Calculations on the TS2 structure on the Ga–N cleavage pathway of Ga(NH2)2(NH3)-NHGa(NH2)2(NH3) (a molecular model of GaN) reacting with HF in water (3 further explicit waters, etchant at 1 mol/L, a path on which the metal first binds the new group; at this point: Ga-N breaks) with ωB97M-V/SMD//B3LYP-D4 yield a Wiberg bond index of the Ga–N bond to the leaving group of 0.11, an IAO charge on the central Ga atom of 1.25 e and a net atomic charge of the leaving N from IAO population analysis of -1.00 e.